Simulation summary

Task: estimate the HSE12 result for AgNiSn2 [No. 11] (-3% axial strain in the [010] direction).
Answer: calculated bandgap energy 0.00 eV

Task: estimate the HSE06+D3(BJ) result for HfGeSeTe3 [Cmc21] (at 2 GPa).
Answer: calculated bandgap energy 0.69 eV

Q: What does HISS give for IrMnPt6 [No. 139] ((001) biaxial strain, ε∥ = +2.4%, ε⊥ = 0)?
A: The calculated bandgap energy is 0.00 eV.

Q: What does DFT-r2SCAN give for rhombohedral FOSm?
A: The calculated bandgap energy is 0.93 eV.

Task: estimate the HSE06+D3 result for F8MgO2V2 [No. 12] (-1% equibiaxial strain in (001)).
Answer: calculated bandgap energy 5.49 eV

Task: estimate the HSE12s result for CSe2 [No. 136].
Answer: calculated bandgap energy 2.98 eV

Q: What does B3PW91 give for InGaAl4As4P2 [Cm]?
A: The calculated bandgap energy is 2.39 eV.

Task: estimate the DFT-PBEsol result for Cu3MoS4 [No. 215] (lattice parameters set to MoCu3Se4 values).
Answer: calculated bandgap energy 0.00 eV